Formula & Symmetry & Functional & Remark & ΔH$_{mix}$ relative to TiTa$_2$Mo (Immm) and TiTa$_2$W (Immm) [meV/atom] \\
\hline
Ti3Ta6MoW2 & Immm & LDA & doubtful: it includes the strain energy of another functional's geometry & 0.638 \\